DFT results

We ran r2SCAN+U fit to orders on MgNiO2 (space group No. 123) (transition: Néel) and found that its Weiss temperature θ from a fit to spin-configuration energies is -523 K, its width of the magnon spectrum from mapping the energies of magnetic orders onto a spin model is 131 meV and its magnon velocity vm by energy-mapping analysis is 46.7 km s⁻¹.
We ran r2SCAN+U fit to orders on CoF3 (space group No. 15) (transition: Néel) and found that its Weiss temperature θ from a fit to spin-configuration energies is -565 K, its width of the magnon spectrum from mapping the energies of magnetic orders onto a spin model is 68 meV and its magnon velocity vm by energy-mapping analysis is 22.9 km s⁻¹.
When Mn2CrCl6 (space group No. 58) (transition: Néel) is calculated with r2SCAN+U fit to orders, the Weiss temperature θ from a fit to spin-configuration energies is -86 K, the width of the magnon spectrum from mapping the energies of magnetic orders onto a spin model is 12 meV and the magnon velocity vm by energy-mapping analysis is 4.8 km s⁻¹.
When NiFeO(PO4) (space group No. 62) is calculated with r2SCAN+U fit to orders, the Weiss temperature θ from a fit to spin-configuration energies is -368 K and the Néel temperature in the mean-field approximation from a fit to the energies of magnetic configurations is 351 K.
When V2SiO4 (space group No. 227) (transition: Néel) is calculated with r2SCAN+U fit to orders, the Weiss temperature θ from a fit to spin-configuration energies is -2054 K.
We ran r2SCAN+rVV10 fit to orders on Cu2TcCl6 (space group No. 148) (transition: Néel) and found that its Weiss temperature θ from a fit to spin-configuration energies is -107 K.
We ran r2SCAN+U fit to orders on MnVO3 (space group Cmcm) (transition: Curie) and found that its Weiss temperature θ from a fit to spin-configuration energies is 20 K, its width of the magnon spectrum from mapping the energies of magnetic orders onto a spin model is 131 meV and its spin-wave stiffness constant from a fit to the energies of magnetic configurations is 29 meV Å². Measurements on MnVO3 (MnVO3 II, orthorhombic distorted perovskite, Pnma) find a Curie-Weiss temperature of -250 K (Curie-Weiss fit above 100 K).
We ran r2SCAN+U fit to orders on NaMnOF (space group No. 156) (transition: Néel) and found that its Weiss temperature θ from a fit to spin-configuration energies is -742 K.
We ran r2SCAN+rVV10 fit to orders on NaMn2AsTe (space group No. 109) (transition: Néel) and found that its Weiss temperature θ from a fit to spin-configuration energies is -2197 K, its width of the magnon spectrum from mapping the energies of magnetic orders onto a spin model is 188 meV and its magnon velocity vm by energy-mapping analysis is 48.2 km s⁻¹.
We ran r2SCAN+rVV10 fit to orders on Mn(CN)2 (space group No. 215) (transition: Curie) and found that its Weiss temperature θ from a fit to spin-configuration energies is -431 K and its width of the magnon spectrum from mapping the energies of magnetic orders onto a spin model is 44 meV.